Computed values

- ordered CdSe0.5Te0.5 (F-43m, cubic): PBEsol calculated bandgap 0.21 eV
- MnCoPd2 (Pmmm, orthorhombic), at the lattice parameters of MnCoNi2: PBEsol average DOS within approximately ±0.4 eV of the Fermi level 1.054 states/eV per atom, largest atomic spin magnetic moment 2.667 μ_B
- KRbSn2O3 (R-3m, rhombohedral), +1.6% (0001) biaxial strain: LDA frequency of the lowest Γ-point optical mode (negative values denote imaginary frequencies) -83.32 1/cm
- scandium tantalate (ScTaO4) (Cmmm, orthorhombic): MACE-MPA-0+D3(BJ) (machine-learned potential) frequency of the lowest Γ-point optical mode (negative values denote imaginary frequencies) 46.56 1/cm